Computed values

Compound, Symmetry, Theory, Result
Pd3Pb, Pm-3m, "r²SCAN, from the optical spectrum", plasma energy of the free electrons 1.81 eV
monoclinic CsScSn2O6, C2/m, r2SCAN meta-GGA, electronic permittivity by r2SCAN 3.55
cubic ordered Sn0.75Si0.25, F-43m, r2SCAN meta-GGA, formation energy 0.1 eV/atom
tetragonal Pd4AgCdP, P4/mmm, "phonons alone in PBEsol, at 300 K", mean free path of electrons at 300 K 21.8 nm